DFT results

The Ca–Cu complex (Ca_Al–Cu_i) in α-Al2O3 (space group R-3c) (charge +1, spin 1/2, about C1 symmetry, nucleus: O with 4 Al at 1.88 to 2.09 Å and 1 Cu at 2.02 Å, 2.02 Å from the atom with the most spin) was studied in r2SCAN on HSE06 geometries (remark: in a test radical the isotropic part was over 25% off the all-electron value), where its Fermi contact hyperfine coupling a_iso of ¹⁷O equals -13.4 MHz and its anisotropic ¹⁷O hyperfine coupling constant b (A∥ = a + 2b) equals -7.34 MHz. Cl on O's site next to Ge on Zr's site in monoclinic ZrO2 (space group P21/c) (charge 0, spin 1/2, on the O site with 3 Zr at a mean 2.09 Å, about C1 symmetry, nucleus: O with 3 Zr at 2.11 to 2.19 Å, 2.49 Å from the atom with the most spin) was studied in PBEsol on HSE06 geometries (remark: this charge is never the stable one), where its Fermi contact hyperfine coupling a_iso of ¹⁷O equals -25.0 MHz, its anisotropic ¹⁷O hyperfine coupling constant b (A∥ = a + 2b) equals -5.39 MHz, its quadrupolar coupling constant χ of oxygen-17 equals -0.60 MHz and its Voronoi spin population of the atom equals 0.048 electrons. Within hybrid DFT (HSE06), the Lu–vacancy complex (Lu_Hf–V_O) in m-HfO2 (charge 0, spin 1/2, on the O site with 3 Hf at a mean 2.08 Å, about C1 symmetry, nucleus: O with 3 Hf at 2.04 to 2.17 Å, 3.73 Å from the atom with the most spin) is found to have a Fermi contact hyperfine coupling a_iso of ¹⁷O of -8.70 MHz, an anisotropic ¹⁷O hyperfine coupling constant b (A∥ = a + 2b) of -1.57 MHz, a quadrupolar coupling constant χ of oxygen-17 of 1.17 MHz, an asymmetry parameter of the electric-field-gradient (EFG) tensor of 0.68, a Voronoi spin population of the atom of 0.037 electrons and a s-orbital spin population in the atom's PAW sphere of 0.001 electrons.